DFT results

C in an interstitial position in CuAu-ordered Ga₀.₅Al₀.₅As (space group P4̄m2) (chemically ordered alloy) was studied in r2SCAN with HSE06 band edges (remark: a lower state may be missing), where its highest stable defect charge state equals 1 e and its minimum stable charge state equals -2 e. Within r2SCAN with HSE06 band edges, Zn on Si's site in HfSiO4 (space group I41/amd) (remark: a further charge may be stable) is found to have a highest stable defect charge state of 0.00 e and a minimum stable charge state of -2 e.